Calculated properties

We ran ωB97M-V/SMD//B3LYP-D4 on the aqueous cleavage of the Al-N bond of [Al(OH)3-NH2]⁻ (a cluster model of AlN in an alkali) by water (3 further explicit waters, in pure water, hydrolysis) (remark: this method missed its lab check; the metal has fewer neighbors than in many solids, so may react far more easily than its film; the metal may hold too few waters; ωB97M-V's barriers on metals are below measured ones) and found that its ΔG‡ at 25 °C (maximum rise in G from the reactants or any prior minimum) is 5.9 kJ mol⁻¹ and its common logarithm of the transition-state theory (TST) rate per bond per second in pure water at 25 °C is 11.8.
When the wet-etch step in which aqueous OH⁻ breaks the Si-Ge bond of the SiGe cluster model SiHF2-GeH3 (3 further explicit waters, etchant at 1 mol/L, an alternative to the lowest path found, associative path) is calculated with r²SCAN-D4/SMD//B3LYP-D4 (remark: this method missed its lab check; rough, as a constrained structure stands in for a saddle; ωB97M-V's barriers for Ge and SiGe are far above those from measured etch rates), the ΔG‡ at 25 °C (maximum rise in G from the reactants or any prior minimum) is 38.7 kJ mol⁻¹.
We ran ωB97M-V/SMD//B3LYP-D4 on water attack on cluster-modeled SiCN (Si(OH)3-NHSi(CH3)3) with Si-N bond rupture in aqueous solution (3 further explicit waters, in pure water, associative path) (remark: this method missed its lab check; ωB97M-V's Si-N barriers are far below those from measured etch rates) and found that its ΔG‡ at 25 °C (maximum rise in G from the reactants or any prior minimum) is 82.2 kJ mol⁻¹ and its common logarithm of the transition-state theory (TST) rate per bond per second in pure water at 25 °C is -1.6.
We ran LC-ωPBE-D3(BJ)/SMD//B3LYP-D4 on acid hydrolysis of the In–O bond in the In2O3 cluster model In(OH)2(H2O)-OIn(OH)2(H2O) by aqueous H3O⁺ (3 further explicit waters, etchant at 1 mol/L, hydrolysis) (remark: this method missed its lab check; the metal has fewer neighbors than in many solids, so may react far more easily than its film; the metal may hold too few waters; ωB97M-V's barriers on metals are below measured ones; forms with a further bridge, which can be much lower, were left out) and found that its ΔG‡ at 25 °C (maximum rise in G from the reactants or any prior minimum) is 48.6 kJ mol⁻¹ and its log10 of the Eyring rate constant per bond (s⁻¹) at 25 °C and 1 M etchant is 4.3.
When the aqueous cleavage of the Si-F bond of SiH3-F by water (3 further explicit waters, in pure water, associative path) is calculated with ωB97M-V/C-PCM//B3LYP-D4 (remark: this method missed its lab check), the ΔG‡ at 25 °C (maximum rise in G from the reactants or any prior minimum) is 72.8 kJ mol⁻¹ and the common logarithm of the transition-state theory (TST) rate per bond per second in pure water at 25 °C is 0.0.
When HF2⁻-induced rupture of the Si–C bond of SiF3-CH2SiH3 (a molecular model of SiC or SiCO) in aqueous media (3 further explicit waters, etchant at 1 mol/L, associative path) is calculated with LC-ωPBE-D3(BJ)/SMD//B3LYP-D4 (remark: this method missed its lab check), the ΔG‡ at 25 °C (maximum rise in G from the reactants or any prior minimum) is 111.4 kJ mol⁻¹ and the log10 of the Eyring rate constant per bond (s⁻¹) at 25 °C and 1 M etchant is -6.7.
When the aqueous cleavage of the Si-Ge bond of Si(GeH3)(OH)2-GeH3 (a cluster model of SiGe) by water (3 further explicit waters, in pure water, an alternative to the lowest path found, direct path with no adduct) is calculated with ωB97M-V/SMD//B3LYP-D4 (remark: this method missed its lab check; ωB97M-V's barriers for Ge and SiGe are far above those from measured etch rates), the ΔG‡ at 25 °C (maximum rise in G from the reactants or any prior minimum) is 82.7 kJ mol⁻¹.
We ran PBE0-D3(BJ)/SMD//B3LYP-D4 on the aqueous cleavage of the Si-Ge bond of SiH2(GeH3)-GeH3 (a cluster model of SiGe) by water (helped by F⁻) (3 further explicit waters, etchant at 1 mol/L, an alternative to the lowest path found, associative path) (remark: this method missed its lab check; rough, as a constrained structure stands in for a saddle; ωB97M-V's barriers for Ge and SiGe are far above those from measured etch rates) and found that its ΔG‡ at 25 °C (maximum rise in G from the reactants or any prior minimum) is 98.0 kJ mol⁻¹.
We ran PBE0-D3(BJ)/SMD//B3LYP-D4 on the aqueous cleavage of the Ti-N bond of Ti(OOH)(OH)2-NHTi(OH)3 (a cluster model of titanium nitride in peroxide) by water (3 further explicit waters, in pure water, hydrolysis) (remark: this method missed its lab check; the metal has fewer neighbors than in many solids, so may react far more easily than its film; the metal may hold too few waters; ωB97M-V's barriers on metals are below measured ones; forms with a further bridge, which can be much lower, were left out) and found that its ΔG‡ at 25 °C (maximum rise in G from the reactants or any prior minimum) is 25.3 kJ mol⁻¹ and its common logarithm of the transition-state theory (TST) rate per bond per second in pure water at 25 °C is 8.4.
When HF-promoted Si–O hydrolysis in water of Si(OSiH3)2(CH3)-OSiH3 (a cluster model of low-k organosilicate glass) (3 further explicit waters, etchant at 1 mol/L, direct path with no adduct) is calculated with PBE0-D3(BJ)/SMD//B3LYP-D4 (remark: this method missed its lab check), the ΔG‡ at 25 °C (maximum rise in G from the reactants or any prior minimum) is 103.3 kJ mol⁻¹ and the log10 of the Eyring rate constant per bond (s⁻¹) at 25 °C and 1 M etchant is -5.3.
When the aqueous cleavage of the Si-P bond of SiH2(OH)-PH2 (a cluster model of phosphorus-doped silicon) by HF (3 further explicit waters, etchant at 1 mol/L, an alternative to the lowest path found, associative path) is calculated with PBE0-D3(BJ)/SMD//B3LYP-D4 (remark: this method missed its lab check), the ΔG‡ at 25 °C (maximum rise in G from the reactants or any prior minimum) is 58.0 kJ mol⁻¹.
We ran PBE0-D3(BJ)/SMD//B3LYP-D4 on HF attack on a Si(OSiH3)(OH)2-OSiH3 cluster representing SiO2 with Si–O bond rupture in aqueous medium (4 further explicit waters, etchant at 1 mol/L, associative path) (remark: this method missed its lab check) and found that its ΔG‡ at 25 °C (maximum rise in G from the reactants or any prior minimum) is 61.1 kJ mol⁻¹ and its log10 of the Eyring rate constant per bond (s⁻¹) at 25 °C and 1 M etchant is 2.1.
We ran LC-ωPBE-D3(BJ)/SMD//B3LYP-D4 on HF-induced splitting of Si(OH)3-OSi(OH)F2 (SiO2 model cluster) at its Si–O bond with H3O⁺ as co-reactant under aqueous conditions (3 further explicit waters, etchant at 1 mol/L, its parts already together, associative path) (remark: this method missed its lab check) and found that its ΔG‡ at 25 °C (maximum rise in G from the reactants or any prior minimum) is 62.3 kJ mol⁻¹ and its log10 of the reaction rate per bond in 1/s from the Eyring equation at 25 °C with the preassociated etchant complex at 1 M is 1.9.
We ran ωB97M-V/SMD//B3LYP-D4 on aqueous-phase scission of the germanium–silicon bond in GeH(GeH3)2-SiH3 (a molecular model for SiGe) by the F⁻ ion (3 further explicit waters, etchant at 1 mol/L, direct path with no adduct) (remark: this method missed its lab check; ωB97M-V's barriers for Ge and SiGe are far above those from measured etch rates) and found that its ΔG‡ at 25 °C (maximum rise in G from the reactants or any prior minimum) is 174.5 kJ mol⁻¹, its log10 of the Eyring rate constant per bond (s⁻¹) at 25 °C and 1 M etchant is -17.8 and its Eyring log(k_2/M⁻¹ s⁻¹) per bond at 25 °C and infinite dilution is -17.8.
When the aqueous cleavage of the Si-O bond of SiH-O at a corner of the cage Si4O6, whose other corners bear H (a cluster model of hydrogen silsesquioxane) by water (helped by H3PO4) (3 further explicit waters, etchant at 1 mol/L, associative path) is calculated with LC-ωPBE-D3(BJ)/SMD//B3LYP-D4 (remark: this method missed its lab check; a lower path may exist), the ΔG‡ at 25 °C (maximum rise in G from the reactants or any prior minimum) is 54.2 kJ mol⁻¹ and the log10 of the Eyring rate constant per bond (s⁻¹) at 25 °C and 1 M etchant is 3.3.
We ran ωB97M-V/C-PCM//B3LYP-D4 on the cleavage of the Ge–Ge bond in the Ge cluster model GeH(GeH3)2-GeH3 by aqueous HF2⁻ (3 further explicit waters, etchant at 1 mol/L, direct path with no adduct) (remark: this method missed its lab check; ωB97M-V's barriers for Ge and SiGe are far above those from measured etch rates) and found that its ΔG‡ at 25 °C (maximum rise in G from the reactants or any prior minimum) is 161.8 kJ mol⁻¹ and its log10 of the Eyring rate constant per bond (s⁻¹) at 25 °C and 1 M etchant is -15.6.
When the aqueous Al-N bond-breaking reaction between HCl and the [Al(OH)3-NH2]⁻ cluster model of AlN in caustic solution (3 further explicit waters, etchant at 1 mol/L, its parts already together, a path on which the metal first binds the new group) is calculated with ωB97M-V/SMD//B3LYP-D4 (remark: this method missed its lab check; the metal has fewer neighbors than in many solids, so may react far more easily than its film; the metal may hold too few waters; ωB97M-V's barriers on metals are below measured ones), the ΔG‡ at 25 °C (maximum rise in G from the reactants or any prior minimum) is 39.6 kJ mol⁻¹ and the log10 of the reaction rate per bond in 1/s from the Eyring equation at 25 °C with the preassociated etchant complex at 1 M is 5.9.
When H3O⁺-assisted Si–O bond cleavage by HF in the low-k organosilicate cluster model Si(CH3)(OH)2-OSiH3 in aqueous solution (3 further explicit waters, etchant at 1 mol/L, its parts already together, an alternative to the lowest path found, associative path) is calculated with ωB97M-V/C-PCM//B3LYP-D4 (remark: this method missed its lab check), the ΔG‡ at 25 °C (maximum rise in G from the reactants or any prior minimum) is 76.9 kJ mol⁻¹.
When the reaction of the silicon oxynitride model cluster Si(NH2)(OH)2-OSiH3 with HF in water to break the Si–O bond (3 further explicit waters, etchant at 1 mol/L, associative path) is calculated with r²SCAN-D4/SMD//B3LYP-D4 (remark: this method missed its lab check; probably overstates the barrier, as another protonated group would leave first), the ΔG‡ at 25 °C (maximum rise in G from the reactants or any prior minimum) is 63.4 kJ mol⁻¹ and the log10 of the Eyring rate constant per bond (s⁻¹) at 25 °C and 1 M etchant is 1.7.
When SiGe cluster model GeH(SiH3)F-H undergoing Ge-H oxidation by H2O2 in water (3 further explicit waters, etchant at 1 mol/L, a second alternative to the lowest path found, multistep oxidation) is calculated with r²SCAN-D4/SMD//B3LYP-D4 (remark: this method missed its lab check; rough, as a constrained structure stands in for a saddle; a closed shell was kept, though an open one is lower; ωB97M-V's barriers for Ge and SiGe are far above those from measured etch rates), the ΔG‡ at 25 °C (maximum rise in G from the reactants or any prior minimum) is 90.8 kJ mol⁻¹.
When aqueous-phase hydrolytic Si–Cl bond scission facilitated by HF in the Si(SiH3)3–Cl cluster representing a halogen-etched Si surface (3 further explicit waters, etchant at 1 mol/L, associative path) is calculated with DLPNO-CCSD(T)/CBS//B3LYP-D4 plus ωB97M-V/SMD solvation (remark: this method missed its lab check; the vibrations don't confirm a saddle), the ΔG‡ at 25 °C (maximum rise in G from the reactants or any prior minimum) is 47.9 kJ mol⁻¹ and the log10 of the Eyring rate constant per bond (s⁻¹) at 25 °C and 1 M etchant is 4.4.
When the Si-H cleavage reaction between the OH⁻ anion and SiGe in aqueous media (cluster model: Si(GeH3)(OH)2-H) (3 further explicit waters, etchant at 1 mol/L, an alternative to the lowest path found, associative path) is calculated with r²SCAN-D4/SMD//B3LYP-D4 (remark: this method missed its lab check), the ΔG‡ at 25 °C (maximum rise in G from the reactants or any prior minimum) is 50.2 kJ mol⁻¹.
We ran PBE0-D3(BJ)/SMD//B3LYP-D4 on the aqueous oxidation of the Ga-Sb bond of Ga(OH)2(H2O)-SbH2 (a cluster model of GaSb) by H2O2 (3 further explicit waters, etchant at 1 mol/L, multistep oxidation) (remark: this method missed its lab check; B3LYP-D4 and ωB97M-V disagree, so the saddle may be misplaced; the metal has fewer neighbors than in many solids, so may react far more easily than its film; the metal may hold too few waters; ωB97M-V's barriers on metals are below measured ones) and found that its ΔG‡ at 25 °C (maximum rise in G from the reactants or any prior minimum) is 94.7 kJ mol⁻¹ and its log10 of the Eyring rate constant per bond (s⁻¹) at 25 °C and 1 M etchant is -3.8.
When the wet-etch step in which aqueous OH⁻ cleaves Si(OH)3-H at the Si-H bond (3 further explicit waters, etchant at 1 mol/L, an alternative to the lowest path found, associative path) is calculated with DLPNO-CCSD(T)/CBS//B3LYP-D4 plus ωB97M-V/SMD solvation (remark: this method missed its lab check), the ΔG‡ at 25 °C (maximum rise in G from the reactants or any prior minimum) is 56.9 kJ mol⁻¹.